DFT results

With r²SCAN + spin-orbit coupling, we obtain for hole transport in rhombohedral Ag3FS in R3, rhombohedral (remark: The undoped crystal's own electrons and holes change the coefficient by 10 μV/K or more up to 10¹⁸ per cm³ at 600 K and up to 10¹⁹ at 900 K, and the second set's often at heavier doping and lower temperature too. Those values, of which some even have their sign reversed, hang on the gap, and on giving electrons and holes the same relaxation time. r2SCAN usually makes a gap too narrow. HSE06 gives these bands a gap of 1.43 eV) a maximum S²σ/τ at 300 K of 16 ×10¹⁰ W/(m K² s), a maximum S²σ/τ at 600 K of 42 ×10¹⁰ W/(m K² s) and a maximum S²σ/τ at 900 K of 58 ×10¹⁰ W/(m K² s).